Computed values

| Crystal | Space group | Case | Functional | Remark | Magnetization M [μB per atom] | lab value |
|---|---|---|---|---|---|---|
| Co4FePtNi12 | P-1 | - | DFT-HSE06 | - | 1.16 | - |
| SnReS4 | C2/m | on the lattice of SnReSe4 | DFT-r2SCAN | - | 0.47 | - |
| FePd2Ni | P2/m | 8 GPa | WC | - | 1.09 | - |
| InFeB2O6 | R-3 | spin-parallel state | DFT-r2SCAN | - | 0.50 | - |
| TiNbCo4Ag2 | P-4m2 | - | DFT-PBEsol | - | 0.08 | - |
| Ni5Co2Cu4 | Cm | - | DFT-PBEsol | - | 0.53 | - |
| Mn6Te5S | R3 | +1.6% uniaxial strain along [11-20], other dimensions held | DFT-r2SCAN | - | 0.00 | - |
| MnFe3 | P2/m | - | DFT-r2SCAN | - | 1.93 | - |
| CrCo2CuN | P4/mmm | on the lattice of CrCo2PdN | DFT-r2SCAN | - | 1.18 | - |
| VCo4Ga3 | Cmcm | 10 GPa | optPBE-vdW | - | 0.25 | - |
| Ni7CuN2 | P4/mmm | - | MVS | - | 0.34 | - |
| SrMnIn3 | Pm-3m | +2% [001] uniaxial strain | DFT-PBEsol | - | 0.00 | - |
| Co5Fe | Cmmm | - | PBEsol+SOC | - | 1.78 | - |
| Cs2NiBr5 | P4/mmm | - | DFT-PBEsol | - | 0.00 | - |
| α-O | - | -4.5% equibiaxial strain in (100) | r²SCAN0 | - | 1.00 | - |
| rock-salt CoO | Fm-3m | +1.6% equibiaxial strain in (110) | PBEsol+SOC | not the ground state | 1.32 | - |
| Fe4PtPd3 | P4/mmm | in the Fe4CoPd3 lattice | DFT-PBEsol | - | 1.61 | - |
| MnIn12 | Im-3 | 3 GPa | LDA (VWN) | - | 0.24 | - |
| Zn5CuSiO8 | Immm | - | WC | - | 0.00 | - |
| Mg2ZrMnN4 | P2/m | in the Mg2ZrTiN4 lattice | LAK | - | 0.37 | - |
| Fe7Sn | I4/mmm | -3% [001] uniaxial strain | AM05 | - | 1.90 | - |
| MnV2S2Se2 | C2/m | spins up-up-down | DFT-PBEsol | - | 0.09 | - |
| VFe | P4/mmm | - | DFT-r2SCAN | doubtful | 0.90 | VFe (CuZn type, Pm-3m): saturation moment per atom = 0.49 μB (0 K, ordered state) |
| LaMn2In2B | P4/mmm | - | DFT-r2SCAN | - | 0.92 | - |